According to SevenNet-l3i5 (machine-learned potential), HfZr2TiS4O4 (C2) (remark: doubtful: the cell and its end members may not have kept one structure) has a mixing energy relative to HfZr2TiO8 and HfZr2TiS8 in the C222 structure of 181.3 meV/atom.

At the rMS-RPBEl level, HfZr2TiS2O6 (C2) (remark: doubtful: the cell and its end members may not have kept one structure) shows a mixing energy relative to HfZr2TiO8 and HfZr2TiS8 in the C222 structure of 203.8 meV/atom.